DFT results

Crystal	Space group	Case	Method	Remark	Result
trigonal Ti₃Mo₂Zr₃C₈ (titanium molybdenum zirconium carbide)	P3m1, #156	-	PET-OMAD-S (machine-learned potential)	-	lowest zone-center optical phonon frequency (negative if imaginary) 40.95 1/cm
AgCuAl2Te4	I-4	+2% biaxial strain in the (100) plane	GGA-PBEsol	-	lowest zone-center optical phonon frequency (negative if imaginary) 44.91 1/cm
trigonal GeSiC	P3m1, #156	3 GPa	r²SCAN	-	(ρλ)_c 25.10 10⁻¹⁶ Ω m²
tetragonal Au₂Pd₂SnSb (gold palladium tin antimonide)	I4mm, #107	-	GGA-PBEsol	-	lowest zone-center optical phonon frequency (negative if imaginary) 53.31 1/cm
trigonal VTe₂ (vanadium telluride)	P3̄m1, #164	under +2.4% shear between [11̄00] and [0001]	rVV10	-	lowest zone-center optical phonon frequency (negative if imaginary) 96.97 1/cm
Al3BP3Sb	P3m1	-	LDA	-	mean atomic volume 19.6 Å³ per atom
PbSiGe6	I-4	+3% biaxial strain in the (001) plane, other dimensions held	PET-OMAD-S (machine-learned potential)	-	lowest zone-center optical phonon frequency (negative if imaginary) 58.45 1/cm
cubic Sr-Ca-Pt-Zn compound SrCaPtZn	F4̄3m, #216	-	GGA-PBEsol	without LO-TO splitting	maximum zone-center phonon frequency (no LO-TO splitting) 180 1/cm
Nb3TeSe8	C2/m	-	r²SCAN+D3(BJ)	-	ρ 6.138 g cm⁻³; mean nearest-neighbor separation 2.607 Å; a-axis length 12.13 Å; cell parameter along the b axis 7.399 Å; lattice constant c 6.258 Å; cell angle beta (conventional cell) 90.35 °
rhombohedral Pt-Pd compound Pt₄Pd	R3̄m, #166	-	r²SCAN	-	mean atomic volume 15.2 Å³ per atom
tetragonal Nb-Fe-Ni compound NbFe₂Ni	P4/mmm, #123	2.5 GPa	LDA (VWN)	-	net magnetic moment μ 0.62 μB per atom
tetragonal Ti-Pd-Zn compound TiPd₂Zn₃	P4mm, #99	-	r²SCAN	-	formation energy from the elements -0.43 eV per atom
orthorhombic Mg₂SnGeN₄	Pmn2₁, #31	uniaxial strain ∥ [100]: -1.5%	r²SCAN	-	total energy per atom referenced to zero strain 2.293 meV per atom; uniaxial stress (+ tensile, − compressive) -3.872 GPa
tetragonal Cu₂InGaS₄ (copper indium gallium sulfide)	I4̄, #82	same cell size and shape as Cu₂InGaSe₄	HSE	-	computed min. direct gap 1.194 eV
orthorhombic Hf₂MoN (hafnium molybdenum nitride)	Immm, #71	-	PET-OMat-S (machine-learned potential)	without LO-TO splitting	maximum zone-center phonon frequency (no LO-TO splitting) 658 1/cm
In3BSbPAs2	Cm	-	PET-MAD-S 1.6 (machine-learned potential)	without LO-TO splitting	maximum zone-center phonon frequency (no LO-TO splitting) 594 1/cm